Calculated properties

With vdW-DF3-opt2, we obtain for Ba₂CdH₆ in Fm3̄m, cubic a reciprocal of the direction-averaged inverse hole effective mass of 0.339 m0, a VRH shear modulus G of 25.72 GPa, an E_Hill of 62.94 GPa, a C11 of 71.02 GPa and a C12 of 21.45 GPa.
Calculations on NaAlSnTe₃Se in P1, triclinic with DFT-LDA yield a reciprocal of the direction-averaged inverse hole effective mass of 0.895 m0 and an E_mix (ref. NaAlSnSe₄ and NaAlSnTe₄, both I4̄) of 1.897 meV/atom.
With DFT-LDA, we obtain for Be₅S₄Te in I4̄m2, tetragonal a reciprocal of the direction-averaged inverse hole effective mass of 0.448 m0, a VRH shear modulus G of 61.86 GPa, an E_Hill of 151.6 GPa, a C11 of 187.8 GPa and a C12 of 28.60 GPa.
With GGA-PBEsol, we obtain for RbNaAu₄P₂ in I4̄, tetragonal a reciprocal of the direction-averaged inverse hole effective mass of 0.167 m0.